When interstitial Ru in zinc-blende ZnS (space group F-43m) (with the pure elements as reservoirs) is calculated with rev-vdW-DF2 with HSE06 band edges (remark: a lower state may be missing; not checked against measurements), the formation energy with Fermi level in mid gap is 4.03 eV and the most stable charge with Fermi level in mid gap is 1 e.

When Y on the In site in cubic InAl₃P₄ (space group P-43m, no. 215) (ordered alloy, chemical potentials referenced to the elemental phases) is calculated with HSE06 (remark: a hybrid suits this metal reservoir poorly; not checked against measurements), the formation energy with Fermi level in mid gap is -0.95 eV, the most stable charge with Fermi level in mid gap is 0.00 e and the formation energy with Fermi level at valence band top (charge 0) is -0.95 eV.

We ran r2SCAN+rVV10 with HSE06 band edges on Sc on Ge's site in cristobalite-like GeSe2 (space group I-42d) (with the pure elements as reservoirs) (remark: not checked against measurements) and found that its formation energy with Fermi level in mid gap is -2.75 eV and its most stable charge with Fermi level in mid gap is -1 e.

When Sr on Mo's site in 2H-MoTe2 (space group P63/mmc) (with the pure elements as reservoirs) is calculated with rev-vdW-DF2 with HSE06 band edges (remark: not checked against measurements), the formation energy with Fermi level in mid gap is 1.54 eV and the most stable charge with Fermi level in mid gap is -1 e.

When Pt on the Ga site in tetragonal GaAlSb₂ (space group P-4m2, no. 115) (ordered alloy, chemical potentials referenced to the elemental phases) is calculated with HSE06 (remark: a hybrid suits this metal reservoir poorly; not checked against measurements), the formation energy with Fermi level in mid gap is 1.31 eV, the most stable charge with Fermi level in mid gap is -1 e, the formation energy with Fermi level at valence band top (charge -1) is 1.85 eV and the formation energy with Fermi level at valence band top (charge -2) is 2.76 eV.

We ran r2SCAN+rVV10 with HSE06 band edges on a H interstitial in zinc-blende CdTe (space group F-43m, no. 216) (each chemical potential set to the energy per atom of the pure element) (remark: not checked against measurements) and found that its formation energy with Fermi level in mid gap is 1.10 eV and its most stable charge with Fermi level in mid gap is 1 e.

When an As interstitial in tetragonal MgZnSe₂ (space group P-4m2, no. 115) (ordered alloy, chemical potentials referenced to the elemental phases) is calculated with rev-vdW-DF2 with HSE06 band edges (remark: a lower state may be missing; not checked against measurements), the formation energy with Fermi level in mid gap is 2.69 eV and the most stable charge with Fermi level in mid gap is 1 e.

We ran HSE06 on Er on Al's site in In3AlAs4 (space group P-43m) (an ordered alloy, with the pure elements as reservoirs) (remark: the guest's 4f shell is frozen; not checked against measurements) and found that its formation energy with Fermi level in mid gap is -0.65 eV, its most stable charge with Fermi level in mid gap is 0.00 e and its formation energy with Fermi level at valence band top (charge 0) is -0.65 eV.

When an Ag interstitial in triclinic Ge₄Se₃S (space group P-1, no. 2) (ordered alloy, chemical potentials referenced to the elemental phases) is calculated with HSE06 (remark: a lower state may be missing; not checked against measurements), the formation energy with Fermi level in mid gap is 1.13 eV, the most stable charge with Fermi level in mid gap is 1 e, the formation energy with Fermi level at valence band top (charge +1) is 0.40 eV and the formation energy with Fermi level at valence band top (charge -1) is 2.44 eV.

We ran r2SCAN with HSE06 band edges on a H interstitial in luzonite-type Ga₃AlAs₄ (ordered alloy, chemical potentials referenced to the elemental phases) (remark: a lower state may be missing; not checked against measurements) and found that its formation energy with Fermi level in mid gap is 1.46 eV and its most stable charge with Fermi level in mid gap is 1 e.

We ran rev-vdW-DF2 with HSE06 band edges on a Ti interstitial in cubic MgZn₇Se₈ (space group F-43m, no. 216) (ordered alloy, chemical potentials referenced to the elemental phases) (remark: a lower state may be missing; not checked against measurements) and found that its formation energy with Fermi level in mid gap is 1.31 eV and its most stable charge with Fermi level in mid gap is 2 e.

When interstitial Au in GeAsSe (space group Pnna) (with the pure elements as reservoirs) is calculated with r2SCAN+rVV10 with HSE06 band edges (remark: a lower state may be missing; not checked against measurements), the formation energy with Fermi level in mid gap is 0.87 eV and the most stable charge with Fermi level in mid gap is 1 e.

We ran r2SCAN+rVV10 with HSE06 band edges on Pd on Al's site in AlSb (space group F-43m) (with the pure elements as reservoirs) (remark: not checked against measurements) and found that its formation energy with Fermi level in mid gap is 1.67 eV and its most stable charge with Fermi level in mid gap is -1 e.

We ran rev-vdW-DF2 with HSE06 band edges on an Au interstitial in alpha-TeO₂ (each chemical potential set to the energy per atom of the pure element) (remark: a lower state may be missing; not checked against measurements) and found that its formation energy with Fermi level in mid gap is 2.84 eV and its most stable charge with Fermi level in mid gap is 1 e.

We ran rev-vdW-DF2 with HSE06 band edges on Y on the Al site in tetragonal Al₂SbAs (space group P-4m2, no. 115) (ordered alloy, chemical potentials referenced to the elemental phases) (remark: not checked against measurements) and found that its formation energy with Fermi level in mid gap is -0.09 eV and its most stable charge with Fermi level in mid gap is 0.00 e.

When interstitial Li in Al4Sb3As (space group P-43m) (an ordered alloy, with the pure elements as reservoirs) is calculated with r2SCAN+rVV10 with HSE06 band edges (remark: a lower state may be missing; not checked against measurements), the formation energy with Fermi level in mid gap is -0.69 eV and the most stable charge with Fermi level in mid gap is 1 e.

We ran rev-vdW-DF2 with HSE06 band edges on Br on the O site in C-type Dy₂O₃ (each chemical potential set to the energy per atom of the pure element) (remark: not converged with the cell's size; the guest's 4f shell is frozen; not checked against measurements) and found that its formation energy with Fermi level in mid gap is 4.10 eV and its most stable charge with Fermi level in mid gap is 1 e.

When Co on Hf's site in HfO2 (space group Pca21) (with the pure elements as reservoirs) is calculated with rev-vdW-DF2 with HSE06 band edges (remark: not checked against measurements), the formation energy with Fermi level in mid gap is 8.20 eV and the most stable charge with Fermi level in mid gap is -2 e.

We ran r2SCAN with HSE06 band edges on a Co interstitial in cubic Ga₃AlP₄ (space group P-43m, no. 215) (ordered alloy, chemical potentials referenced to the elemental phases) (remark: a lower state may be missing; not checked against measurements) and found that its formation energy with Fermi level in mid gap is 1.90 eV and its most stable charge with Fermi level in mid gap is 1 e.

We ran HSE06 on a Li interstitial in rhombohedral perovskite LaAlO₃ (each chemical potential set to the energy per atom of the pure element) (remark: a lower state may be missing; not checked against measurements) and found that its formation energy with Fermi level in mid gap is 1.42 eV, its most stable charge with Fermi level in mid gap is 1 e and its formation energy with Fermi level at valence band top (charge +1) is -1.32 eV.

We ran rev-vdW-DF2 with HSE06 band edges on interstitial Pd in rutile GeO2 (space group P42/mnm) (with the pure elements as reservoirs) (remark: a lower state may be missing; not checked against measurements) and found that its formation energy with Fermi level in mid gap is 5.74 eV and its most stable charge with Fermi level in mid gap is 2 e.

We ran r2SCAN with HSE06 band edges on a Mn interstitial in orthorhombic Si₂CN₄ (space group Aea2, no. 41) (each chemical potential set to the energy per atom of the pure element) (remark: a lower state may be missing; not checked against measurements) and found that its formation energy with Fermi level in mid gap is 1.80 eV and its most stable charge with Fermi level in mid gap is 1 e.

When Er on Al's site in MgAl2O4 spinel (space group Fd-3m) (with the pure elements as reservoirs) is calculated with r2SCAN with HSE06 band edges (remark: the guest's 4f shell is frozen; not checked against measurements), the formation energy with Fermi level in mid gap is 0.85 eV and the most stable charge with Fermi level in mid gap is 0.00 e.

When K on the Ga site in zinc-blende GaSb (each chemical potential set to the energy per atom of the pure element) is calculated with HSE06 (remark: an unsure finite-size correction; not converged with the cell's size; not checked against measurements), the formation energy with Fermi level in mid gap is 2.59 eV, the most stable charge with Fermi level in mid gap is -2 e, the formation energy with Fermi level at valence band top (charge 0) is 2.77 eV and the formation energy with Fermi level at valence band top (charge -2) is 3.47 eV.